At the SCAN level, ZrGe3O8 [P2/c] (ordering with P2/c symmetry, 25% of pairs unlike) (remark: doubtful: it includes the strain energy of another functional's geometry) shows a ΔE relative to the C222 configuration of -19.86 meV/atom. At the SevenNet-0+D3(BJ) (machine-learned potential) level, ordered Hf0.25Ti0.75O2 [P2/c] (ordering with P2/c symmetry, 50% of pairs unlike) shows a ΔE relative to the C222 configuration of 1.167 meV/atom. According to PBEsol, ordered CdSe0.5Te0.5 [C222] (P-4m2 atomic arrangement) has a ΔE relative to the C222 configuration of 5.181 meV/atom. At the PBEsol level, GaAl2P3 [C2221] shows a ΔE relative to the C222 configuration of -0.045 meV/atom. According to revPBE, HfGeSi2O8 [P2] (remark: doubtful: it includes the strain energy of another functional's geometry) has a ΔE relative to the C222 configuration of -10.39 meV/atom. At the PET-MAD-S 1.6 (machine-learned potential) level, PbSi2Ge3 [F222] shows a ΔE relative to the C222 configuration of -0.861 meV/atom. At the optB88-vdW level, Sr2PdAu3Ge4 [I212121] (remark: doubtful: it includes the strain energy of another functional's geometry) shows a ΔE relative to the C222 configuration of 1.469 meV/atom. At the PBE level, AlGa2P3 [I-4m2] shows a ΔE relative to the C222 configuration of -0.488 meV/atom. According to PBE, GaAlAs2 [C2] has a ΔE relative to the C222 configuration of -0.517 meV/atom.